formula  symmetry  system  method  plasma energy of the free electrons [eV]
half-Heusler MgPtSb  F-43m  wavelength: 633, thickness: 10  PBEsol, from the optical spectrum  6.13
D019 MoRh3  P6_3/mmc  -  r²SCAN, from the optical spectrum  4.89